{"compound": "3C-SiC", "space_group": "F-43m, #216", "system": "native silicon interstitial, 3C polytype, charge +1, spin 1/2, about Cs symmetry, nucleus: Si with 3 C at 1.75 to 1.95 Å and 4 Si at 2.14 to 2.48 Å, part of the defect and with the most spin", "method": "PBEsol on HSE06 geometries", "remark": "this charge is never the stable one; the state is in doubt; the isotropic part lacks core polarization", "isotropic ²⁹Si hyperfine parameter A_iso [MHz]": -441, "silicon-29 dipolar hyperfine coupling constant (A∥ − A_iso)/2 [MHz]": -38.9}
{"compound": "Si", "system": "hafnium interstitial, charge 0, spin 1, about C3v symmetry, nucleus: Si with 4 Si at 2.33 to 2.48 Å and 1 Hf at 2.82 Å, 2.82 Å from the atom with the most spin, mean of 3 alike", "method": "PBEsol on HSE06 geometries", "remark": "the ground state is unsure; sensitive to the k-mesh; the isotropic part lacks core polarization", "isotropic ²⁹Si hyperfine parameter A_iso [MHz]": 0.96, "silicon-29 dipolar hyperfine coupling constant (A∥ − A_iso)/2 [MHz]": -1.51}